Computed values

PBEsol ΔSCF on r2SCAN geometries run on monoclinic HfO2(010) between TiN(001) electrodes with 3.7 more O per nm², Ti atom (bonded to 1 O at 1.95 Å, 4 N at 2.04 to 2.26 Å and 1 C at 2.08 Å; bonded to the added C; in the electrode's outer plane) at C on N's site (in the electrode's outer plane) in a stack (remark: atoms' shifts narrowly missed their lab check; one small model of the interface) finished: Ti 2p chemical shift relative to the same atom in the absence of the defect = -0.13 eV, initial-state contribution to the Ti 2p core-level shift relative to the same atom without the defect = -0.30 eV, contribution of final-state screening to the titanium 2p XPS shift compared with the same atom without the defect = 0.17 eV